Calculated properties

We ran AFQMC on KSnH (Ama2) and found that its energy of cohesion is 2.423 eV atom⁻¹.